Simulation summary

Calculations on ordered Ba₀.₂₅Ca₀.₇₅O (C2/m) (on the lattice of SrCa3O4) with HSE06@PBE yield a calculated band gap of 4.56 eV.
Calculations on ordered Mg₀.₅Zn₀.₅O (R3m) (+3% biaxial strain in the (0001) plane, other dimensions held) with DFT (PBE) yield a calculated band gap of 1.49 eV. Experiment gives Mg0.5Zn0.5O (alloy) a band gap of 4.5 eV (film).
Calculations on ordered ZnSn₀.₅Ge₀.₅O₃ (R3) (+1.5% biaxial strain in the (0001) plane) with DFT-LDA yield a calculated band gap of 1.00 eV.
Calculations on intermetallic CdAl (R3̄m) with WC yield a calculated band gap of 0.00 eV.
Calculations on GeSnSi4N8 (P1) (-2.4% uniaxial strain along [100]) with DFT (PBEsol) yield a calculated band gap of 2.65 eV.
With BLYP, we obtain for ordered Hf₀.₂₅Zr₀.₇₅ (P6₃/mmc) (-1.6% biaxial strain in the (0001) plane) a calculated band gap of 0.00 eV.
With DFT (PBE), we obtain for copper thallium telluride (Cu₂TlTe₂) (I4/mmm) (at 3 GPa) a calculated band gap of 0.00 eV.
With GW (G₀W₀@PBE), we obtain for NaPO₃ (R3m) (on the lattice of AgPO3) a calculated band gap of 5.74 eV.